When Lu4Ti3O12 (R-3, no. 148) (under 4 GPa) is calculated with PBEsol, the cell volume per atom is 10.7 Å^3/atom.